DFT results

Q: What does AM05 give for FeIr₃ [No. 123]?
A: The magnetic moment per atom is 0.0 μ_B/atom.

Task: estimate the r²SCAN result for Cs2NaCaF6 [Fm-3m] (at 6 GPa).
Answer: electronic DOS in a window of about ±0.2 eV centered on the Fermi energy 1.817 states/eV per atom

Task: estimate the SCAN result for HfInN₂ [No. 123].
Answer: electronic DOS in a window of about ±0.4 eV centered on the Fermi energy 0.269 states/eV per atom

Q: What does vdW-DF-C09 give for hcp Au [No. 194]?
A: The wavenumber of the lowest-lying optical phonon at the Brillouin zone centre (negative if imaginary) is 49.12 cm-1.

Task: estimate the PET-OMAD-S (machine-learned potential) result for RbLuRuH₆ [No. 216].
Answer: volume 11 Å³ per atom

Task: estimate the PBEsol result for InGaAlN₃ [No. 8].
Answer: effective mass of electrons 0.16 m0

Q: What does PET-OMAD-S (machine-learned potential) give for YLiS2 [P2/m] (remark: without LO-TO splitting)?
A: The maximum zone-center phonon frequency (no LO-TO splitting) is 389 cm-1.

Q: What does PBEsol give for Zr₅Ga [No. 123]?
A: The wavenumber of the lowest-lying optical phonon at the Brillouin zone centre (negative if imaginary) is 63.32 cm-1.